* BaSrTi₂O₆ (barium strontium titanium oxide) [R3m, no. 160], (0001) biaxial strain, ε = -2.4%: MACE-MPA-0 (machine-learned potential) strain energy 15.88 meV atom⁻¹, ⟨σ∥⟩ (tension positive) -8.616 GPa
* Li2TaNbO6 [R-3], -1% biaxial strain in the (10-10) plane: DFT-PBE strain energy 2.350 meV atom⁻¹, ⟨σ∥⟩ (tension positive) -3.210 GPa
* Zr₃MoC₄ (zirconium molybdenum carbide) [C2/m, no. 12], +4.5% uniaxial deformation along [001]: MACE-MPA-0 (machine-learned potential) strain energy 29.43 meV atom⁻¹, stress along the uniaxial loading direction (positive for tension) 16.14 GPa
* Ga₄SbP₃As₂ [Cm, no. 8], (001) biaxial strain, ε = +1%: SevenNet-0 (machine-learned potential) (remark: doubtful: it relaxed to a cell whose proportions differ from the given one's by over 8%) strain energy 1.183 meV atom⁻¹, ⟨σ∥⟩ (tension positive) 0.817 GPa
* kyanite (Al₂SiO₅), +3% uniaxial deformation along [001]: PET-MAD-S 1.6 (machine-learned potential) strain energy 7.496 meV atom⁻¹, stress along the uniaxial loading direction (positive for tension) 8.738 GPa
* MgZnSc₄Se₈ (magnesium zinc scandium selenide) [F-43m, no. 216], (001) biaxial strain, ε = -1%: MACE-MPA-0 (machine-learned potential) strain energy 1.041 meV atom⁻¹, ⟨σ∥⟩ (tension positive) -0.672 GPa
* GeSb₂Te₄, isolated sheet, +1% in-plane uniaxial strain perpendicular to the shortest lattice vector: DFT-PBEsol strain energy 0.491 meV atom⁻¹, σ2D (uniaxial, tensile positive) 0.893 N/m
* InGa₂AlSb₄ (indium gallium aluminum antimonide) [R3m, no. 160], (0001) biaxial strain, ε = -1.5%: DFT-PBEsol strain energy 4.770 meV atom⁻¹, ⟨σ∥⟩ (tension positive) -1.673 GPa
* Zn₂SSe [P-4m2, no. 115], ε_biax = +3% in the (100) plane, all other strains zero: PET-MAD-S 1.6 (machine-learned potential) strain energy 17.86 meV atom⁻¹, ⟨σ∥⟩ (tension positive) 4.241 GPa
* TaW [Cmmm], -3% uniaxial strain along [100]: PET-OMAD-S (machine-learned potential) strain energy 9.182 meV atom⁻¹, stress along the uniaxial loading direction (positive for tension) -6.292 GPa
* Co₃Ni₂Si₁₀ (cobalt nickel silicide) [Immm, no. 71], (001) biaxial strain, ε = +2%: GFN1-xTB (tight binding) strain energy 5.951 meV atom⁻¹, ⟨σ∥⟩ (tension positive) 3.049 GPa
* Ni-Ga-Bi compound Ni₂GaBi [Pmn2₁, no. 31], +0.75% uniaxial deformation along [001]: SevenNet-l3i5 (machine-learned potential) strain energy 0.163 meV atom⁻¹, stress along the uniaxial loading direction (positive for tension) 0.421 GPa
* WMoS4, sheet, +2% biaxial strain in its plane: DFT (LDA) strain energy 12.63 meV atom⁻¹, mean in-plane stress (σxx + σyy)/2 (negative in compression) 3.413 N/m
* Li₈SiGeO₈ [Amm2, no. 38], +1% strain along [010], no Poisson relaxation: PET-MAD-S 1.6 (machine-learned potential) strain energy 0.494 meV atom⁻¹, stress along the uniaxial loading direction (positive for tension) 1.700 GPa
* Bi₂O₂Se [I4/mmm, no. 139], ε_biax = +1.6% in the (001) plane, all other strains zero: DFT-PBEsol strain energy 6.246 meV atom⁻¹, ⟨σ∥⟩ (tension positive) 3.570 GPa
* La₂Si₂O₇ [Fd-3m, no. 227], -0.8% uniaxial deformation along [001]: MACE-MPA-0+D3(BJ) (machine-learned potential) strain energy 0.566 meV atom⁻¹, stress along the uniaxial loading direction (positive for tension) -2.017 GPa
* Ti₃NbN₄ (titanium niobium nitride) [P4/mmm, no. 123], +1.2% uniaxial deformation along [110]: SevenNet-l3i5 (machine-learned potential) strain energy 1.803 meV atom⁻¹, stress along the uniaxial loading direction (positive for tension) 4.707 GPa
* AgLiS (silver lithium sulfide) [Cmcm, no. 63], (010) biaxial strain, ε = -2%: DFT (LDA) strain energy 2.248 meV atom⁻¹
* mullite-type Bi₂Al₄O₉, +2% strain along [010], no Poisson relaxation: DFT-PBE strain energy 2.757 meV atom⁻¹, stress along the uniaxial loading direction (positive for tension) 3.496 GPa
* TaWS₄ (tantalum tungsten sulfide), isolated sheet, -1.5% in-plane uniaxial strain perpendicular to the shortest lattice vector: MACE-MPA-0 (machine-learned potential) strain energy 2.372 meV atom⁻¹, σ2D (uniaxial, tensile positive) -1.633 N/m
* CSi3 [P3m1], +1% biaxial strain in the (0001) plane: SevenNet-0 (machine-learned potential) strain energy 1.001 meV atom⁻¹, ⟨σ∥⟩ (tension positive) 1.153 GPa
* CuZn₃O₄ (copper zinc oxide) [C2/m, no. 12], ε_biax = -1.5% in the (001) plane, all other strains zero: PET-OMat-S (machine-learned potential) strain energy 5.491 meV atom⁻¹, ⟨σ∥⟩ (tension positive) -5.953 GPa
* Ba₂HfZrO₆ (barium hafnium zirconium oxide) [P4/mmm, no. 123], +0.75% uniaxial deformation along [001]: DFT-PBEsol strain energy 0.682 meV atom⁻¹, stress along the uniaxial loading direction (positive for tension) 2.168 GPa
* Tl₂LiInCl₆ (thallium lithium indium chloride) [P-3m1, no. 164], +2% strain along [0001], no Poisson relaxation: DFT-PBE strain energy 0.647 meV atom⁻¹, stress along the uniaxial loading direction (positive for tension) 0.476 GPa